compound & case & method & remark & cell parameter a [Å] \\
\hline
rock salt AlN with Y on 33.3% of the cation sites & stress-free, one quasi-random Al32Y16N48 cell & LDA & not checked against measurements & 4.388 \\